Compound; System; Method; Remark; Result
a free-standing (010) film of 6 cation layers cut from antipolar orthorhombic (Pbca) ZrO2; indexed on a 10.1 × 5.3 × 5.1 Å cell, at -3% biaxial strain, bare; r²SCAN+rVV10; "the same calculation in HSE06 missed its lab check; the k-mesh can miss a band edge"; ionisation energy (from the bulk band edge, mean of both faces) 7.98 eV
free-standing (101) slab of monoclinic (P21/c) HfO2 with 7 cation layers; without adsorbed species; one-shot HSE06 on r²SCAN+rVV10 orbitals and geometries; "not checked against measurements; the k-mesh can miss a band edge"; "ionisation energy (mean of both faces) 7.25 eV; electron affinity (mean of both faces) 1.55 eV; computed band gap (counting any surface states) 5.70 eV"
slab model of the tetragonal Hf0.5Zr0.5O2 (001) surface (P42/nmc, free-standing, 6 cation layers); indexing cell: 3.6 × 3.6 × 5.2 Å, cation order: alternating Hf/Zr planes, HCl coverage: 2 per 26 Å² cell on each face; r²SCAN+rVV10; "not checked against measurements; sensitive to the arrangement of H; the k-mesh can miss a band edge"; "ionisation energy (mean of both faces) 8.11 eV; electron affinity (mean of both faces) 4.30 eV; computed band gap (counting any surface states) 3.81 eV"
10-cation-layer free-standing (11-20) slab of hexagonal wurtzite ZnO (P63mc); pristine surfaces, ε_biaxial = +2%; one-shot HSE06 on r²SCAN+rVV10 orbitals and geometries; "this method missed its lab check; the k-mesh can miss a band edge"; ionisation energy (from the bulk band edge, mean of both faces) 7.28 eV